Calculated properties

crystal; symmetry; method; volume per atom [A^3/atom]
ordered Sn0.125Si0.375Ge0.5; No. 156; GFN1-xTB (tight binding); 24.3